Computed values

Compound; Case; Method; Remark; σ_ion (total, electron impact, 8 eV) [Å²]; σ_ion (total, electron impact, 10 eV) [Å²]; σ_ion (total, electron impact, 12 eV) [Å²]; σ_ion (total, electron impact, 15 eV) [Å²]; σ_ion (total, electron impact, 20 eV) [Å²]
gaseous Cu(NMe2)2; name: bis(dimethylamido)copper; binary-encounter-Bethe (BEB) theory on Hartree-Fock orbitals with an ωB97M-V threshold; "not checked against measurements; its ionization threshold is unsure"; 0.194; 0.664; 1.33; 2.80; 6.39